Simulation summary

Compound & Symmetry & Theory & Remark & Result \\
\hline
CsSb$_2$S$_4$ & P-1, #2 & r²SCAN+rVV10 & - & upper limit of the phonon spectrum 477 cm-1; centroid of the phonon DOS 163 cm-1; Θ$_D$ from the first moment of the phonon DOS 312 K; widest gap in the phonon density of states 128 cm-1; ZPE 30.2 meV/atom; specific heat capacity at constant volume c$_V$ (T = 298 K) 0.323 J/(g K) \\
La$_3$TeO$_7$ & Cmcm, #63 & r2SCAN & has imaginary modes; may be too low, without LO-TO splitting & upper limit of the phonon spectrum 599 cm-1 \\
BaZrN$_2$ & P4/nmm, #129 & r2SCAN & - & upper limit of the phonon spectrum 746 cm-1; highest LO phonon frequency at Γ 746 cm-1; centroid of the phonon DOS 289 cm-1; Θ$_D$ from the first moment of the phonon DOS 555 K; widest gap in the phonon density of states 0 cm-1; ZPE 53.8 meV/atom \\
Ca$_3$Y$_2$Si$_3$O$_{12}$ & Ia-3d, #230 & r2SCAN & - & upper limit of the phonon spectrum 978 cm-1; centroid of the phonon DOS 420 cm-1; Θ$_D$ from the first moment of the phonon DOS 807 K; widest gap in the phonon density of states 203 cm-1; ZPE 78.2 meV/atom; specific heat capacity at constant volume c$_V$ (T = 298 K) 0.616 J/(g K) \\
CuMnHfS$_4$ & Imma, #74 & r2SCAN & may be too low, without LO-TO splitting & upper limit of the phonon spectrum 389 cm-1 \\
Mn$_6$Ni$_{16}$Si$_7$ G-phase & - & r2SCAN & - & upper limit of the phonon spectrum 478 cm-1; centroid of the phonon DOS 230 cm-1; Θ$_D$ from the first moment of the phonon DOS 442 K; widest gap in the phonon density of states 51 cm-1; ZPE 42.8 meV/atom; specific heat capacity at constant volume c$_V$ (T = 298 K) 0.440 J/(g K) \\
MgFeTi$_4$O$_{10}$ & Amm2, #38 & r²SCAN+U & - & upper limit of the phonon spectrum 868 cm-1; highest LO phonon frequency at Γ 863 cm-1; centroid of the phonon DOS 387 cm-1; Θ$_D$ from the first moment of the phonon DOS 742 K; widest gap in the phonon density of states 0 cm-1; ZPE 71.9 meV/atom \\
BaSr$_3$Bi$_2$O & I4mm, #107 & r²SCAN+rVV10 & - & upper limit of the phonon spectrum 359 cm-1; highest LO phonon frequency at Γ 301 cm-1; centroid of the phonon DOS 119 cm-1; Θ$_D$ from the first moment of the phonon DOS 228 K; widest gap in the phonon density of states 19 cm-1; ZPE 22.1 meV/atom \\